Simulation summary

formula, space group, system, theory, remark, result
amorphous In-Ga-Zn oxide (In:Ga:Zn = 4:1:1), -, "H atom (of a hydroxyl; nearest O at 0.974 and 1.88 Å; its O has In at 2.06 Å (which has 5 O), In at 2.12 Å (6 O)) at interstitial H (charge -1; as a hydroxyl; nearest metals Zn at 2.2 Å, In at 2.4 Å, In at 2.6 Å, Ga at 2.7 Å and Zn at 3.2 Å)", DFT (r2SCAN), "such values missed their lab check, which had only other elements; a learned potential made the glass; the structure isn't a minimum in HSE06; metals trap two of the electrons, and in HSE06 such forms are almost never as stable as charge +1; includes a lasting rearrangement of the glass", nuclear quadrupole coupling constant C_Q of ²H 0.261 MHz; EFG asymmetry parameter η 0.09
second transition state in the aqueous oxidation of the Ge-Ge bond of GeH(GeH3)(OH)-GeH3 (a cluster model of germanium) by peracetic acid, -, "3 further explicit waters, etchant at 1 mol/L, multistep oxidation; at this point: 2 H transfers", B3LYP-D4/C-PCM, -, distance between the central Ge and the leaving Ge 2.437 Å; imag. freq. (abs. value) 329 1/cm
zinc-blende SiGe, "F-43m, cubic", "Si interstitial, an ordered alloy, charge +2, Td symmetry, local vibrational mode: the highest of 2 found about its light atoms, mostly of atoms other than the defect's Si, 3-fold degenerate", RPBE at r²SCAN's lattice, further local modes may be missing, "ω_harm (64-site cell, 1 k-point) 425 1/cm"
diamond cubic elemental silicon, "Fd-3m, cubic", substitutional Ca, DD-RSH-CAM, a charge may not be stable, lowest value of q among the stable charge states -2 e
"reaction Si(OH)2F-OH + F⁻ (Si–O cleavage, aq)", -, "3 further explicit waters, etchant at 1 mol/L, associative path", ωB97M-V/SMD//B3LYP-D4, this method missed its lab check, gas-phase electronic contribution to the activation free energy at 25 °C 72.8 kJ mol⁻¹; continuum solvation contribution to ΔG‡ at 25 °C 6.9 kJ mol⁻¹; zero-point correction to the Gibbs free energy barrier at 25 °C -8.8 kJ mol⁻¹; thermal enthalpy term ΔH‡_therm of the Gibbs energy of activation at 25 °C -3.6 kJ mol⁻¹; −TΔS‡ at 25 °C 8.2 kJ mol⁻¹
gaseous FeCl2(CO)2⁻, -, "quartet, anion of: dicarbonyldichloroiron", ωB97X-D3(BJ), -, ZPE 0.444 eV; harmonic frequency of the softest vibrational mode 47 1/cm; highest harmonic vibrational frequency 2122 1/cm
monoclinic HfO2, P21/c, "interstitial Hf, charge +1, spin 1/2, about C1 symmetry, nucleus: O with 5 Hf at 2.15 to 2.47 Å and 1 O at 2.43 Å, 2.47 Å from the atom with the most spin", PBEsol on HSE06 geometries, -, a_iso(¹⁷O) -16.4 MHz; anisotropic ¹⁷O hyperfine coupling constant b (A∥ = a + 2b) -1.60 MHz; electric quadrupole interaction constant eQV_zz/h of O-17 -2.16 MHz; N↑ − N↓ in the atom's Voronoi cell 0.018 electrons
anatase TiO2, I41/amd, interstitial B, HSE06 + a hydrogenic model with r²SCAN's band mass, a lower state may be missing; the host's gap is unsure; this method missed its lab check, (+3/+2) defect level above the top of the valence band 3.64 eV; (+3/+2) defect level below the bottom of the conduction band 0.04 eV; (+2/+1) defect level above the top of the valence band 3.66 eV; (+2/+1) defect level below the bottom of the conduction band 0.02 eV; (+1/0) defect level above the top of the valence band 3.68 eV; (+1/0) defect level below the bottom of the conduction band 0.00 eV
one Ag atom on free-standing monolayer h-BN with a single B vacancy, -, "where it lands, in a periodic sheet of 71 atoms", r²SCAN+rVV10, -, highest occupied eigenvalue aligned to the electrostatic vacuum potential on the atom's side -5.59 eV; energy of the lowest unoccupied state referenced to the atom-side vacuum level -4.00 eV
reaction [Sn(NH3)4]²⁺ + NH3 ⇌ [Sn(NH3)5]²⁺ in aqueous solution, -, -, ωB97M-V/SMD//B3LYP-D4 with no outer waters, this method missed its lab check; the method's mean absolute error on like measurements is 8.1 log units, log10 of the stability constant at 25 °C -2.4; standard-state reaction Gibbs free energy (25 °C) 13.7 kJ mol⁻¹
hydroxylated monoclinic ZrO2 (-111) surface with a bridging OH density of 4.5 nm⁻², -, "reaction O-H* + Hf(NMe2)4 → O-Hf(NMe2)3* + HNMe2 (Hf(NMe2)4 = tetrakis(dimethylamido)hafnium) at a full inhibitor layer of aniline (bound by aniline + OH* → C6H6N* + H2O; 2.3 per nm²), 1.33 nm² cell, gas at 10 Pa", transition-state theory on r²SCAN+rVV10, "not checked against measurements; from a constrained structure, not a true saddle; the top may be a constrained point on the way into the layer; with estimated vibrations", "Arrhenius parameter E_a for the rate constant from the adsorbed state at 250 °C 0.41 eV; log10(ν / s⁻¹) of the reaction out of the adsorbed state at 250 °C 12.1; common logarithm of the forward reaction rate coefficient (per second, from the adsorbed state) at 250 °C 8.2; base-10 logarithm of the reverse rate coefficient in s⁻¹ at 250 °C 9.0; log10 of the reaction probability at 250 °C -2.5"
beta-trisilicon tetranitride, "P6_3/m, hexagonal", "H interstitial adjacent to Ti replacing Si, charge -2, spin 1/2, about Cs symmetry, nucleus: N with 2 Si at 1.62 to 1.67 Å and 1 Ti at 1.98 Å, 1.98 Å from the atom with the most spin, mean of 2 alike", r²SCAN on HSE06 geometries, in a test radical the isotropic part was over 25% off the all-electron value, isotropic hyperfine parameter A_iso of ¹⁴N -1.15 MHz; b(¹⁴N) in A∥ = a + 2b 1.33 MHz